Relaxed structures from a DFT study of the reaction SiH2Cl2* → SiHCl2* + H* on Si-terminated Mo3Si(110) precovered with 3.7 PF3 per nm²

They can include metastable forms and reference structures, such as a clean host or a free molecule. Learned potentials proposed many of the starting structures, and made any amorphous part.

A slab (F15Mo48P5Si24), relaxed in rev-vdW-DF2 with the first 32 atoms held:
92
Lattice="11.9807 0 0 -3.9936 11.2955 0 0 0 22.5" pbc="T T F"
Si 5.99 0 6
Si 9.984 1.412 6
Si 1.997 2.824 6
Si 5.99 4.236 6
Si -1.997 5.648 6
Si 1.997 7.06 6
Si 5.99 8.472 6
Si -1.997 9.884 6
Mo 0.499 0.706 6.865
Mo 3.494 0.706 6.865
Mo -0.499 3.53 6.865
Mo 8.486 3.53 6.865
Mo 4.493 6.354 6.865
Mo 7.488 6.354 6.865
Mo 0.499 9.178 6.865
Mo 3.494 9.178 6.865
Mo 7.987 0.706 7.729
Mo 5.99 2.118 7.729
Mo 3.994 3.53 7.729
Mo 1.997 4.942 7.729
Mo 0 6.354 7.729
Mo -1.997 7.766 7.729
Mo 7.987 9.178 7.729
Mo 5.99 10.589 7.729
Mo 1.498 2.118 8.594
Mo 10.483 2.118 8.594
Mo 6.489 4.942 8.594
Mo 9.485 4.942 8.594
Mo 2.496 7.766 8.594
Mo 5.491 7.766 8.594
Mo -1.498 10.589 8.594
Mo 1.498 10.589 8.594
Si 3.99 1.403 9.434
Si 7.994 2.822 9.44
Si -0.004 4.234 9.43
Si 3.996 5.653 9.434
Si 7.981 7.051 9.445
Si -0.007 8.479 9.445
Si 3.993 9.873 9.434
Si 7.984 11.291 9.447
Mo 9.428 0.624 10.309
Mo 6.513 0.802 10.309
Mo 5.465 3.422 10.3
Mo 2.587 3.592 10.31
Mo 1.405 6.293 10.308
Mo -1.481 6.461 10.311
Mo -2.551 9.104 10.318
Mo 6.581 9.22 10.32
Mo 1.993 0.7 11.149
Mo 0.013 2.127 11.14
Mo 9.993 3.547 11.143
Mo 3.99 7.757 11.15
Mo 1.993 9.185 11.141
Mo 7.98 4.928 11.156
Mo 5.976 6.329 11.152
Mo -0.003 10.591 11.163
Mo 4.407 10.471 12.032
Mo 0.449 4.855 12.076
Mo 3.549 5.027 12.071
Mo 4.387 1.973 12.242
Mo 8.367 7.597 12.238
Mo 7.591 2.246 12.252
Mo -0.402 7.902 12.259
Mo 7.571 10.728 12.273
Si 9.944 1.36 12.628
Si 6.079 0.076 12.667
Si 2.022 2.904 12.665
Si 5.893 4.13 12.654
Si -1.899 5.724 12.658
Si 1.969 6.979 12.661
Si 6.025 8.575 12.668
Si -2.072 9.792 12.662
P 4.063 1.718 14.602
P 7.885 2.469 14.618
P 8.007 7.07 14.558
P -0.07 8.073 14.623
P 7.582 11.095 14.644
F 6.978 5.9 14.848
F 2.86 0.793 15.053
F -0.156 1.286 15.14
F 9.097 3.368 15.098
F 1.099 9.031 15.099
F 5.145 1.021 15.528
F 8.148 1.221 15.542
F 3.763 2.949 15.541
F 6.793 3.158 15.536
F 9.154 6.521 15.505
F 0.293 6.816 15.507
F 6.314 10.778 15.523
F 7.393 8.092 15.596
F -1.174 8.671 15.583
F -3.324 10.429 15.587
